crystal  space group  case  method  remark  result
tetragonal Ni4PtCo2Mn  #123  -  SevenNet-0 (machine-learned potential)  -  bulk elastic modulus 214 GPa
tetragonal PtFe2Mn  #119  -  GGA-PBEsol  not the ground state  cell volume per atom 11.6 Å³ per atom
orthorhombic B6NP5  #25  -  revM06  -  calculated energy gap 2.97 eV
tetragonal Pd3W  #123  -  MACE-MPA-0 (machine-learned potential)  -  ΔHf -0.11 eV/atom
Hf5S6Te4  P3m1  -  r2SCAN+D3(BJ)  -  lattice parameter a 3.749 Å; lattice parameter c 31.37 Å; crystal density 6.937 g/cm^3; ⟨dNN⟩ 2.626 Å
SiGe4  R-3m  +2% biaxial strain in the (11-20) plane, other dimensions held  HSE  -  ⟨dNN⟩ 2.456 Å; minimum first-shell distance around Si 2.433 Å; maximum distance from Si to its first-shell neighbors 2.455 Å
PbCd2SeTe2  P3m1  -  GGA-PBEsol  -  calculated lowest direct band-gap energy E_dir 0.395 eV
cubic BiRhSe  #198  -  GGA-PBEsol  doubtful: the gap is so narrow that the bands may be inverted  hole conductivity effective mass (directional harmonic mean) 0.313 m0
tetragonal SnCoAg2S4  #82  -  mBEEF  doubtful: it includes the strain energy of another functional's geometry  ΔHf -0.33 eV/atom
monoclinic Zr4AsSe5  #12  +2.4% biaxial (001) strain at constant perpendicular cell length  r²SCAN  -  ⟨dNN⟩ 2.719 Å; minimum first-shell distance around Zr 2.682 Å; maximum distance from Zr to its first-shell neighbors 2.827 Å
SiSSe  P21/c  -  r2SCAN+D3(BJ)  doubtful  CBM effective mass 0.63 m0
monoclinic Sn7Si5  #6  -  SCAN  -  ΔHf 0.17 eV/atom
hexagonal GaTcGd2  #185  -  PBE+U  -  max. atomic spin moment ms 6.990 μB
orthorhombic In3BP4  #44  -  HSE  doubtful  calculated lowest direct band-gap energy E_dir 0.581 eV
orthorhombic PdPt2Fe  #47  -  PET-OMat-S (machine-learned potential)  -  cell volume per atom 14.2 Å³ per atom
rhombohedral Cu5Ir  #155  biaxial ε∥ = -1.5%, (10-10) plane  GGA-PBEsol  -  density of states within about 0.2 eV of the Fermi energy 0.473 states/eV per atom; strain energy per atom 4.449 meV atom⁻¹; mean in-plane stress σ∥ (positive = tensile) -3.933 GPa